Calculated properties

delafossite silver aluminum oxide (R-3m) | r2SCAN meta-GGA | elastic shear modulus 64 GPa | modulus of elasticity 171 GPa
RbBr3 (Pnma) | r²SCAN+rVV10 | theoretical energy band gap 2.4 eV
Li3AgBi4Se8 (R-3m) | r²SCAN+rVV10 | magnetic moment per atom 0.0 μB/atom
Y16AlSi11 (P-4) | DFT-LDA | average volume per atom 23 Å³/atom
Pd2AuSe6 (R-3) | r²SCAN+rVV10 | average volume per atom 20 Å³/atom
NaY3Sc4Si3Te (P4/nmm) | r2SCAN meta-GGA | elastic shear modulus 41 GPa | modulus of elasticity 102 GPa
MgSnI4 (P2/m), neutral vacant Sn site, Sn-rich limit | r2SCAN meta-GGA | formation enthalpy 2.0 eV
In17TaSb6S36 (Pm) | HSEsol | ρ_calc 4.85 g/cm3